Task: estimate the r²SCAN result for non-crystalline Ge20In8P12Se60 (remark: a learned potential made the glass).
Answer: static dielectric constant 10.633

Task: estimate the r²SCAN result for non-crystalline Si0.68Li0.32O1.52 (remark: a learned potential made the glass).
Answer: static dielectric constant 5.462

Q: What does r²SCAN give for amorphous Al47B29Ti24 oxide (remark: a learned potential made the glass)?
A: The static dielectric constant is 9.559.

Task: estimate the r²SCAN result for non-crystalline As44Se56 (remark: a learned potential made the glass).
Answer: static dielectric constant 10.505

Q: What does r²SCAN give for non-crystalline Si0.51Ba0.31Ge0.11B0.07O1.655 (remark: a learned potential made the glass)?
A: The static dielectric constant is 7.689.

Q: What does r²SCAN give for non-crystalline Si0.64Zr0.23B0.13O1.935 (remark: a learned potential made the glass)?
A: The static dielectric constant is 6.430.

Task: estimate the r²SCAN result for non-crystalline Si0.66Y0.28Mg0.06OxNy (N/(N+O) = 0.42) (remark: a learned potential made the glass).
Answer: static dielectric constant 11.098

Task: estimate the r²SCAN result for non-crystalline As25Ge41Se34 (remark: a learned potential made the glass).
Answer: static dielectric constant 20.205

Q: What does r²SCAN give for amorphous In56Si26Ga10W8 oxide (remark: a learned potential made the glass)?
A: The static dielectric constant is 11.358.

Q: What does r2SCAN+rVV10 give for non-crystalline Si0.25Te0.5Se0.25 (remark: a learned potential made the glass)?
A: The static dielectric constant is 12.5.

Q: What does r²SCAN give for non-crystalline In0.79Zn0.21O1.395 (remark: a learned potential made the glass)?
A: The static dielectric constant is 14.905.

Task: estimate the r²SCAN result for non-crystalline Zr0.41Ti0.25La0.23Sr0.11O1.775 (remark: a learned potential made the glass).
Answer: static dielectric constant 20.712

Task: estimate the r²SCAN result for amorphous Ti61Ge22Nb17 oxide (remark: a learned potential made the glass).
Answer: static dielectric constant 19.808

Q: What does r²SCAN give for non-crystalline Ta0.55Zr0.31Ti0.14O2.275 (remark: a learned potential made the glass)?
A: The static dielectric constant is 19.724.

Task: estimate the r²SCAN result for non-crystalline Si0.86Y0.14O1.93 (remark: a learned potential made the glass).
Answer: static dielectric constant 5.526

Q: What does r²SCAN give for non-crystalline Ga0.78Al0.15In0.07O1.5 (remark: a learned potential made the glass)?
A: The static dielectric constant is 10.901.

Q: What does r²SCAN give for amorphous Y26Zr26La25Hf23 oxide (remark: a learned potential made the glass)?
A: The static dielectric constant is 21.427.

Q: What does r²SCAN give for non-crystalline Ta0.54Y0.29Zr0.17O2.125 (remark: a learned potential made the glass)?
A: The static dielectric constant is 20.240.

Task: estimate the r²SCAN result for non-crystalline Al0.59B0.25Ti0.16O1.58 (remark: a learned potential made the glass).
Answer: static dielectric constant 9.007

Task: estimate the r²SCAN result for amorphous Si61Al39 oxide (remark: a learned potential made the glass).
Answer: static dielectric constant 5.025

Task: estimate the r²SCAN result for amorphous 56ZnO–34SnO2–10WO3 (mol%) (remark: a learned potential made the glass).
Answer: static dielectric constant 16.651

Task: estimate the r²SCAN result for amorphous Ge34In10Te56 (remark: a learned potential made the glass).
Answer: static dielectric constant 25.813

Q: What does r²SCAN give for amorphous 69HfO2–14.9La2O3–16.1TiO2 (mol%) (remark: a learned potential made the glass)?
A: The static dielectric constant is 22.159.

Q: What does r²SCAN give for non-crystalline Al0.47Mg0.21Ca0.2Si0.12OxNy (N/(N+O) = 0.15) (remark: a learned potential made the glass)?
A: The static dielectric constant is 9.305.